tetragonal Sn2HgS3 in I4/mmm, no. 139, neutral missing Hg atom, vs. pure elements, 30 atoms/cell | HSE06 hybrid DFT (remark: doubtful: it includes the strain energy of another functional's geometry) | defect formation enthalpy ΔH_f: -0.54 eV
tetragonal Mg2Pt9Sb in P4/mmm, no. 123, neutral missing Mg atom, vs. pure elements, 24 atoms/cell | HSE06 hybrid DFT (remark: doubtful: it includes the strain energy of another functional's geometry) | defect formation enthalpy ΔH_f: 3.80 eV